{"formula": "MgO", "sg": "Fm-3m, cubic", "case": "platinum substitutional on magnesium (Pt_{Mg}), N_defect = 1e20 cm^-3, charge state +2, free-carrier scattering omitted", "xc": "PBEsol (partly with r²SCAN force constants) + T-matrix and Boltzmann transport", "remark": "the same calculation in r2SCAN missed its lab check on dopants that give free carriers; the defect's scattering is probably a little low", "κL (300 K, boundary MFP 20 nm) [W/(m·K)]": 16.0, "κL (300 K, boundary MFP 100 nm) [W/(m·K)]": 23.5, "κL (300 K, boundary MFP 1000 nm) [W/(m·K)]": 29.3}
{"formula": "Cp–SiCl bond scission in adsorbed cyclo[CH(SiCl)CHCHCHCH] on Ni-terminated δ-Ni2Si(100) (both fragments adsorbed, axes b < a < c)", "xc": "harmonic transition-state theory on optB88-vdW//rev-vdW-DF2", "remark": "the same calculation in rev-vdW-DF2 missed its lab check on barriers", "log10(kf/s⁻¹) at 200 °C": 7.4, "log10(kf/s⁻¹) at 300 °C": 8.5, "log10(kf/s⁻¹) at 400 °C": 9.3, "log10 of the backward rate constant in site⁻¹ s⁻¹ at 300 °C and unit coverages": 7.8}
{"formula": "rock salt GaN with Mg on 16.7% of the cation sites and Ti on 16.7% of the cation sites", "case": "stress-free, one quasi-random Ga32Mg8Ti8N48 cell", "xc": "r²SCAN", "remark": "the same calculation in HSE06 missed its lab check", "computed VBM–CBM gap (counting any defect levels) [eV]": 1.78}
{"formula": "a single Mo adatom on Cu(100) with Ag in a quarter of its top layer", "xc": "r²SCAN+rVV10", "remark": "the added element's arrangement is assumed", "distance to the closest Cu atom at the transition state for the easiest surface hop [angstrom]": 2.45, "adatom z coordinate at the saddle point of the easiest hop, with the clean surface's topmost atom at z = 0 [angstrom]": 1.84, "q_Bader(TS), lowest-barrier hop [e]": 0.35, "magnitude of the Hirshfeld atomic spin population N↑ − N↓ of the adatom at the easiest hop's saddle point [μ_B]": 4.51}
{"formula": "Sc in place of Al paired with a vacancy of N at the 180° domain wall on (10-10) in wurtzite AlN", "case": "the zigzag inversion boundary IDB*, charge +1, defect at (0.333, 0.667, 0) and (-0.333, 0.333, 0) of the non-polar parent's cell, one defect per 185 Å² of wall, wall moving held flat", "xc": "r²SCAN+rVV10", "remark": "not checked against measurements", "intrinsic domain-wall motion barrier (no defect) for the same wall area [eV]": 6.034}
{"formula": "a Si dangling bond (backed by two O and one Si) near the interface of SiO2 on Si(110)", "case": "1.4 Å into the amorphous SiO2 from interface 1, total charge -1, reaction: Si-H + H in a bond of the channel → bare Si + H2", "xc": "HSE06 + transition-state theory with a kT/h prefactor", "remark": "one path at one site in one model; the bonds that change differ from those named; this method missed its lab check", "lg(kf/s⁻¹), ZPE-corrected, at 125 °C": -8.0, "lg(kf/s⁻¹), ZPE-corrected, at 400 °C": 0.8}
{"formula": "a-SiO2 (4.1 OH/nm²)", "case": "reaction O-H* + Ta(NMe2)5 → O-Ta(NMe2)4* + HNMe2 (Ta(NMe2)5 = pentakis(dimethylamido)tantalum) at a full inhibitor layer of (dimethylamino)trimethylsilane (bound by SiMe3(NMe2) + H* → SiC3H9* + C2H7N; 2.8 per nm²), less one molecule per cell,, 1.45 nm² supercell, gas pressure 10 Pa", "xc": "transition-state theory on HSE06-D3(BJ)//r²SCAN+rVV10", "remark": "not checked against measurements; one patch of a glass that a learned potential made; the slab has a lower form; with estimated vibrations", "log10 of the net turnover frequency in s⁻¹ at 150 °C, neglecting competing reactions": -5.4, "log10 of the net turnover frequency in s⁻¹ at 250 °C, neglecting competing reactions": -5.3, "log10 of the net turnover frequency in s⁻¹ at 350 °C, neglecting competing reactions": -5.1}
{"formula": "elementary step Al(CH3)3* + TiBr4* → Al(CH3)3Br* + TiBr3* on Al-terminated Al3Ti(110)", "xc": "rev-vdW-DF2", "stretched Ti-Br bond length in the TS geometry (bond breaking) [angstrom]": 3.93, "Al-Br bond length in the transition state (forming bond) [angstrom]": 2.77, "transition-state imaginary-mode wavenumber with immobile slab atoms, sign dropped [cm^-1]": 29, "total net Bader charge of the adsorbed species in the TS geometry [e]": -1.79, "zero-point energy correction to the forward activation energy [eV]": 0.00}